Calculated properties

compound; system; functional; remark; result
dissociation of an isolated TiCl4(NH3) molecule into TiCl3(NH3) and Cl⁻ upon capture of a free electron; -; r2SCAN-D4//ωB97X-D3(BJ); not checked against measurements; thermodynamic threshold (T = 0 K) 0.07 eV
Ir(cyclo[CH2CH2CHCHCH2CHCHCH]) adsorbed on Al/Ir-terminated IrAl(110); -; RPBE//rev-vdW-DF2; the same calculation in rev-vdW-DF2 missed its lab check; E_form (ref. Ir(s), CH4(g), H2(g)) 9.69 eV
monoclinic HfO2; defect pair of a substitutional niobium impurity at the hafnium site and a missing oxygen atom, on the O site with 4 Hf neighbours at a mean 2.20 Å, net spin 0 μB at charge +1 and 1 μB at charge 0; r²SCAN; "the host also self-traps holes; such values missed their lab check"; PL FWHM (0 K, hole capture, initial charge 0) 0.48 eV
a free-standing (110) film of 12 cation layers cut from monoclinic (P21/c) ZrO2; bare; one-shot HSE06 on r2SCAN+rVV10 orbitals and geometries; "not checked against measurements; the k-mesh can miss a band edge"; electron affinity from the bulk CBM, averaged over both surfaces 1.53 eV